First-principles data

We ran r²SCAN on C migration by the interstitial mechanism in θ-Al2O3 (space group C2/m) (path: the lowest for long-range travel along one line, charge -2) (remark: it may have changed its form; not checked against measurements) and found that its Em at +2% biaxial (001) in-plane strain is 1.561 eV.